Computed values

Formula & Case & Method & Remark & Result \\
\hline
alpha-quartz SiO2 & Cr_Si, net spin 3 μB at charge -1 and 4 μB at charge -2, in a metastable form at charge -2 & HISS & such values missed their lab check & vertical photoionization energy for electron emission from charge state -2 2.71 eV; vertical photoluminescence energy for hole capture at charge -2 6.26 eV \\
InGaZnO4 (amorphous, quench rate = 270 K/ps) & O atom (neighbours Zn at 1.98 Å (which has 4 O), Zn at 1.98 Å (5 O), In at 2.08 Å (4 O), Zn at 2.19 Å (4 O); 3.14 Å from the defect) at an O vacancy holding one H (charge -1; as H on metal; the missing O was bonded to 2 In and 1 Ga; nearest metals Ga at 1.6 Å, In at 2.1 Å, In at 2.7 Å, Ga at 3.5 Å and Ga at 3.6 Å) & LAK ΔSCF on r²SCAN geometries & not checked against measurements; a learned potential made the glass; it may ionize in a larger cell; metals trap two of the electrons, and in HSE06 such forms are almost never as stable as charge +1; without the cell's charged background, about 0.2 eV higher per unit of positive charge & ΔBE(O 1s) relative to the O mean in the defect-free film -0.40 eV \\
Si & Ir_i, charge 0, spin 1/2, about Cs symmetry, nucleus: Si with 4 Si at 2.33 to 2.53 Å and 1 Ir at 2.38 Å, 4.69 Å from the atom with the most spin & HSE06 & the isotropic part lacks core polarization & Fermi-contact hyperfine coupling a for silicon-29 -14.0 MHz; ²⁹Si anisotropic HFCC A_aniso (A∥ = A_iso + 2A_aniso) -16.6 MHz \\
clean Ru(0001) & trimethylamine adsorbed, 1.01 nm² cell & r²SCAN+rVV10 & - & ΔE_ads for the molecularly adsorbed state (negative = stable) -1.54 eV \\